Calculated properties

WNi4 in I4/m by r2SCAN => e-ph resistivity at 300 K (I ∥ ab) 32.93 micro-ohm cm, phonon-limited electrical resistivity ρ_c at 300 K 18.72 micro-ohm cm, electron-phonon mass enhancement parameter λ 0.226, electron mean free path λ (300 K) 5.181 nm
SiC in Cmmm, orthorhombic, P = 6 GPa by HSEsol => calculated electronic band gap 0.0 eV [lab value: SiC (hexagonal, P63mc) at ambient pressure: band gap 2.99 eV (indirect)]